Computed values

At the r²SCAN level, Pb2TiSnO6 (lead titanium tin oxide) (space group P4/mmm) shows a volume per atom of 12.9 Å³/atom.